Simulation summary

With LAK on r2SCAN geometries, we obtain for InGaZnO4 in the R3m structure with 11.1% P occupancy of the Zn positions (dopant density 1.4×10²¹ cm⁻³) (Ga and Zn ordered into separate layers, periodic C_1h impurity centers in the neutral charge state, lattice vectors from r2SCAN before doping, SOC off) (remark: not checked against measurements; the host is distorted throughout the cell; another form is close in energy, and other methods may prefer it; the valence band edge is ill-defined) a calculated mean position of the P p gap level above E_VBM of 1.24 eV, a calculated P-p impurity band bottom relative to E_V of 1.11 eV, a calculated upper edge of the P p gap level relative to the VBM of 1.30 eV, a filling fraction of the gap level with P p character of 100 % and a projected weight on P of the P p-orbital gap state of 30 %.